DFT results

r2SCAN+rVV10 gives C₂₆H₂₄N₂O₄ (P1̄) an electron density of states mass of 3.8 m_e, an effective density of conduction states at 300 K of 1.9e+20 per cm³, a distance to the next conduction band of 0.03 eV, a hole mass of 4.5 m_e, a hole density of states mass of 4.7 m_e and an effective density of valence states at 300 K of 2.5e+20 per cm³. r2SCAN+rVV10 gives Au₂BaS₃SeSn (P1) an electrons per atom (filled shells, Sn 5p) of 2.0, an electrons per atom (filled shells, Se 4p) of 4.7, a band centre from the valence band top (filled shells, Se 4p) of -3.17 eV, an electrons per atom (filled shells, S 3p) of 4.8 and a band centre from the valence band top (filled shells, S 3p) of -3.44 eV.